| Formula | Space group | System | Functional | Remark | Result |
|---|---|---|---|---|---|
| gas-phase negative ion formation via e⁻ + MoO₂Cl → MoOCl + O⁻ | - | - | PBE0-D3(BJ)//ωB97X-D3(BJ) | not checked against measurements | thermochemical threshold energy at 0 K 4.65 eV |
| amorphous InGaO_x (In/Ga = 1/1) | - | In atom (bonded to 6 O; to 5 O without the defect; 2.66 Å from the defect) at interstitial H (charge -1; as H on metal; nearest metals Ga at 1.7 Å, In at 2.0 Å, In at 2.7 Å, Ga at 3.0 Å and In at 3.6 Å) | LAK on r2SCAN geometries | such values missed their lab check, which had only other elements; a learned potential made the glass; usually not the lowest form at this charge | quadrupole coupling C_Q of ¹¹⁵In -178 MHz |
| amorphous SiBCN (hydrogen content 8 at.%, cell composition Si₂₈B₂₄N₅₄C₈H₁₀) | - | reaction Si-N + NH3 → Si-NH2 + H-N of one molecule with one Si-N bond, one representative bond, length 1.67 Å, reacting Si center with 3 N and 1 C neighbors, departing N with 3 Si at 124° and 140° relative to the bond | PBE0-D3(BJ) on r2SCAN+rVV10 geometries | the same calculation in r2SCAN+rVV10 missed its lab check on reaction energies; the glass is a bond-switching model; other bonds change too; this glass's gap and easiest reactions may be those of defects; the attacked bond doesn't fully break | reaction energy (from the free gas and the empty glass, negative if favourable) 2.38 eV |
| HfSiO4 | I41/amd | La on Si's site | HSE06 | a charge may not be stable; not checked against measurements | zero phonon line (electron capture at charge 0) 5.00 eV; relaxation energy (electron capture at charge 0) 1.50 eV; mean phonon energy (electron capture at charge 0) 88 meV; lower bound on the Huang Rhys factor (electron capture at charge 0) 17.0; classical barrier to nonradiative capture (electron capture at charge 0) 2.04 eV; emission peak if radiative (electron capture at charge 0) 3.50 eV |
| hydroxylated α-cristobalite SiO₂(101) (4.9 OH/nm², single silanols) | - | etch step (*O)SnF3 + HCl(g) → *OH + SnClF3(g) (HCl breaking the last Sn-O back bond; once the site has reacted with 2 HF; Sn in place of the reacting Si atom; the site also has a dative bond to *OH), 1.63 nm² slab model | RPBE//r2SCAN+rVV10 | r2SCAN+rVV10 missed its lab check on barriers; the products lie above the transition state; the saddle covers only part of the step | activation barrier (from the adsorbed state) 1.15 eV; transition-state energy (relative to the separated reactants) 1.02 eV; overall barrier (largest rise from any state to a later one, desorption included) 1.15 eV |
| Pt (platinum) | Fm3̄m | N–vacancy complex, equilibrated vacancies, P_N₂ = 1 bar, provided no compound phase forms | r2SCAN+rVV10 on rescaled r2SCAN geometries | not checked against measurements; run without spin, though r2SCAN would give the crystal moments; a site further from the vacancy may bind it more | log10 of the solubility in N atoms per host atom (100 °C) -38.0; log10 of the solubility in N atoms per host atom (400 °C) -22.5; log10 of the solubility in N atoms per host atom (800 °C) -15.3 |
| gas-phase ion-pair formation e⁻ + AuMe(PF3) → Au(PF3)⁺ + CH3⁻ + e⁻ | - | - | B2GP-PLYP-D3(BJ)//ωB97X-D3(BJ) | not checked against measurements | thermochemical threshold energy at 0 K 10.63 eV |
| non-crystalline InGaZnO₄ | - | O atom (bonded to 1 In, 1 Ga and 1 Zn; 3.26 Å from the defect) at an O vacancy (charge +2; the missing O was bonded to 2 In, 1 Ga and 1 Zn; nearest metals Ga at 2.1 Å, In at 2.4 Å, Zn at 2.6 Å, In at 2.8 Å and Zn at 3.2 Å) | HSE06 on r2SCAN geometries | such values missed their lab check; a learned potential made the glass; includes a lasting rearrangement of the glass | quadrupole coupling C_Q of ¹⁷O 5.71 MHz |
| free-standing HfO₂ slab (parent phase: polar orthorhombic Pca21, orientation: (011), cation layers: 12) | - | polar direction c, 37 Å² surface cell with 1 F⁻ attached to the positive face and 1 O exchanged for F on the negative face | r2SCAN+rVV10 | not checked against measurements | mean bond length of F bound to 2 cations (at the polarization's negative face) 2.19 Å; mean Bader charge of F bound to 2 cations (at the polarization's negative face) -0.78 e; mean bond length of O bound to 2 cations (at the polarization's negative face) 2.02 Å; mean Bader charge of O bound to 2 cations (at the polarization's negative face) -1.27 e; mean bond length of O bound to 3 cations (at the polarization's negative face) 2.11 Å; mean Bader charge of O bound to 3 cations (at the polarization's negative face) -1.31 e |
| reaction chain-C6* → 2 CCC* on Ru/Si-terminated CsCl-type RuSi(110) | - | chain-C6: a chain of bare carbon atoms | RPBE//rev-vdW-DF2 | - | activation barrier from the adsorbed reactant 1.87 eV |
| TiBr₄ on Si-terminated TiSi(210) (b < c < a setting) | - | - | optB88-vdW//rev-vdW-DF2 | the same calculation in rev-vdW-DF2 missed its lab check | adsorption energy (negative if bound) -2.49 eV; formation energy (against Ti(s), HBr(g) and H2(g)) -7.65 eV |
| amorphous indium gallium oxide (In:Ga = 3:1) with self-trapped holes forming a peroxide defect of charge +2 | - | residing within a few Å of an O atom with states at the top of the valence band, original first shell: 1 Ga at 1.90 Å, 2 In at 2.13 and 2.18 Å | r2SCAN | a learned potential made the glass; not checked against measurements, and a related check on crystals missed; a single hole may be bound too weakly; one site in one model; includes a lasting rearrangement of the glass | transition level below conduction band (+2/+1) 0.91 eV; transition level above valence band (+2/+1) 0.41 eV |
| TaTiN₂ | I4₁/amd | Ru diffusion via vacancies, ordered-alloy cell, substitutional defect at N as a complex with a N monovacancy | PBEsol on r2SCAN geometries | the same calculation in r2SCAN missed its lab check | activation energy of diffusion at a fixed vacancy concentration 1.52 eV |
| the aqueous cleavage of the Si-N bond of Si(OSiH3)2(OH)-NHSiH3 (a cluster model of silicon oxynitride) by OH⁻ | - | 3 further explicit waters, etchant at 1 mol/L, associative path | r2SCAN-D4/SMD//B3LYP-D4 | this method missed its lab check; the change with temperature is unreliable; ωB97M-V's Si-N barriers are far below those from measured etch rates | log10 of the Eyring rate per bond in s⁻¹ (80 °C, 1 mol/L of etchant) 6.2 |
| surface-hydroxylated α-Al₂O₃(0001) with bridge-bonded OH at an areal density of 15.3 nm⁻² | - | band of the O-H stretch of OH bonded to two Al (the higher in wavenumber of 2 such; 3 modes per cell) at the reacting site before the step O-H* + HfI4 → O-HfI3* + HI, A_cell = 1.4 nm² | PBEsol | such values missed their lab check in r2SCAN+rVV10 | harmonic wavenumber (intensity-weighted mean) 3757 cm-1 |
| Ir | Fm-3m | Al-H pair (Al on Ir's site and interstitial H), 108-site supercell, 2.14 Å apart, sharing 4 host neighbours, H beside 5 Ir | r2SCAN | - | change in the relaxation volume on pairing 0.0 Å³; largest displacement of a host atom 0.06 Å; Bader charge of Al 2.25 e; shortest Al-Ir distance 2.66 Å; displacement of Al off the lattice site 0.08 Å; Bader charge of H -0.06 e |
| SiCl₄ at the mono-H-terminated Si(111) surface, one H per topmost Si | - | molecular adsorption, coverage 0.87 nm⁻² | RPA+rSE@PBEsol//r2SCAN+rVV10 | not checked against measurements | adsorption energy (negative if bound) -0.27 eV |
| transition structure for the gas-phase insertion reaction between SiBr₄ and SiCl₂ to give SiBr₃SiBrCl₂ | - | along the singlet reaction coordinate | ωB97X-D3(BJ) | - | magnitude of the imaginary frequency 176 cm-1; total Hirshfeld charge on the first reactant's atoms -0.01 e |
| the reaction CHCCHCHC* → CCHCHC* + CH* on Ru(10-11) | - | - | rev-vdW-DF2 | this method missed its lab check | activation barrier from the adsorbed reactant 0.57 eV |
| gas-phase dissociative ionization e⁻ + GaH(OtBu) → GaH + OtBu⁺ (rearranged) + 2 e⁻ | - | - | CCSD(T)//ωB97X-D3(BJ) | not checked against measurements | thermochemical threshold energy at 0 K 8.40 eV |
| dimerized Ge(100)-(2×1) slab with one Ge–OH and one Ge–H bond per dimer (all Ge–OH on the same side of the row) | - | band of the Ge-H stretch of GeH bonded to three Ge (3 modes per cell) at the reacting site after the step O-H* + HfCl4 → O-HfCl3* + HCl, A_cell = 1.3 nm² | r2SCAN+rVV10 | the product may have lower forms | harmonic wavenumber of the band's lowest mode 2095 cm-1; harmonic wavenumber of the band's highest mode 2106 cm-1 |
| single gas-phase pair of neutral Tc and I atoms | - | state: lowest found, energy reference: free atoms | scalar-relativistic LDA | not checked against measurements | interaction energy (0.35 Å apart) 8682.5 eV; interaction energy (0.4 Å apart) 5977.3 eV; interaction energy (0.45 Å apart) 4308.4 eV; interaction energy (0.5 Å apart) 3205.2 eV; interaction energy (0.6 Å apart) 1832.7 eV; interaction energy (0.7 Å apart) 1056.1 eV |
| Ge in place of one Nb atom 3.3 Å below the Si-terminated NbSi2(10-12) surface | - | - | rev-vdW-DF2 | this method missed its lab check on pure metals; metastable, as a structure with a displaced host atom lies lower | substitution energy (Ge taken from solid Ge, Nb returned to solid Nb) 3.90 eV; segregation energy (from the like site 4.1 Å deep, negative if this site is favored) -0.38 eV |
| zeta-Zn₁₃Co | - | r2SCAN-optimized geometry, lattice parameters a > b > c | LAK | - | product ρλ of resistivity and mean free path (constant mean free path, from the conductivity's mean over directions) 19.1 ×10⁻¹⁶ Ω m² |
| 4H-SiC | P63mc | interstitial Co, 4H polytype, charge +1, spin 1, about C3v symmetry, nucleus: Si with 4 C at 1.87 to 1.88 Å, 3.96 Å from the atom with the most spin, mean of 3 alike | HSE06 | - | net spin on the atom (in its Voronoi cell) 0.015 electrons; net s spin on the atom (in its PAW sphere) 0.004 electrons; net p spin on the atom (in its PAW sphere) 0.010 electrons |
| bare TiN(100) | - | reaction thiophene → C4H4S* (with its ring open), 1.16 nm² cell, gas at 10 Pa | transition-state theory on r2SCAN+rVV10 | this method missed its lab check on sticking probabilities | Arrhenius activation energy of the reaction from the adsorbed state (250 °C) 0.89 eV; log10 of the prefactor of the reaction from the adsorbed state in s⁻¹ (250 °C) 13.7; log10 of the rate constant of the reaction from the adsorbed state in s⁻¹ (250 °C) 5.1; log10 of the reverse rate constant in s⁻¹ (250 °C) 8.0; log10 of the forward rate per site in s⁻¹, ignoring the reverse reaction (250 °C) 3.3 |
| OH-terminated a-WO₃ (4.1 OH/nm²) as a model for tungsten native oxide | - | H2O adsorbed on a full inhibitor layer of butanethiol (bound by BuSH + OH* → C4H9S* + H2O; 4.1 per nm²), slab cell with a surface area of 1.46 nm² | r2SCAN+rVV10 | this method missed its lab check on layers' densities and losses; one patch of a glass that a learned potential made | molecular adsorption energy (negative if bound) -0.53 eV |
| aqueous [Nb(C6H6O7)(OH)3] | - | distorted octahedral, singlet, ligand bound by 1 alcohol O and 2 carboxyl O, protonated at carboxyl O ×2; ligand, in any protonation state: citrate | B3LYP-D4/C-PCM with no outer waters | - | highest harmonic wavenumber 3794 cm-1 |
| reaction AlH3(N(CH3)3)* → AlH3* + N(CH3)3* on Al-terminated θ-CuAl2(001) | - | - | rev-vdW-DF2 | - | Al-N distance in the transition state (breaking bond) 3.39 Å; magnitude of the transition state's imaginary frequency (rigid slab) 42 cm-1; net Bader charge on the adsorbate in the transition state -0.94 e; zero-point correction to the forward barrier -0.11 eV |
| amorphous InZnO_x (In/Zn = 5/1) | - | O atom (neighbours In at 2.07 Å (which has 3 O), In at 2.16 Å (6 O), In at 2.28 Å (6 O), In at 2.36 Å (6 O); 3.08 Å from the defect) at an O vacancy (charge +1; the missing O was bonded to 3 In; nearest metals In at 1.8 Å, In at 2.0 Å, In at 2.2 Å, In at 3.6 Å and In at 3.6 Å) | HSE06 on r2SCAN geometries | not checked against measurements; a learned potential made the glass; this form is never the stable one in HSE06 | isotropic ¹⁷O hyperfine coupling -26.6 MHz; principal ¹⁷O hyperfine value (smallest in size) -14.4 MHz; principal ¹⁷O hyperfine value (middle in size) -14.6 MHz; principal ¹⁷O hyperfine value (largest in size) -50.9 MHz |
| Mg-doped rocksalt ZnO with 25% of the cation sites substituted | - | fully relaxed, single Zn₃₆Mg₁₂O₄₈ SQS | LDA | the same calculation in r2SCAN+rVV10 missed its lab check | energy relative to the wurtzite phase 87.5 meV per formula unit |
| pseudomorphic Cu on clean Ta-terminated θ-TaN(0001) | - | 3-layer film | r2SCAN+rVV10 | the slab's magnetism may be an artefact | work function 4.60 eV; shortest distance from the first layer to substrate Ta 2.69 Å; Bader charge per atom of the first layer -0.32 e; magnitude of the top layer's Hirshfeld spin moment per atom 0.00 μB; top layer's d-band centre relative to the Fermi level -2.06 eV |